## AuO2Rh (space group R-3m), sheared by +1.8% between the [1-100] and [0001] axes
HSE06 hybrid DFT results
calculated E_gap: 1.7 eV

## Ga2MgPd5 (space group I4/mmm)
HISS results
calculated E_gap: 0.0 eV

## Al3B2Sb5 (space group I-4m2), ε_biax = -4.5% in the (001) plane, all other strains zero
r2SCAN meta-GGA results
calculated E_gap: 0.4 eV

## CSi (space group P-4m2)
HSE06 hybrid DFT results
calculated E_gap: 0.0 eV
measured: CSi (α (wurtzite), P63mc): band gap = 3.3 eV (indirect)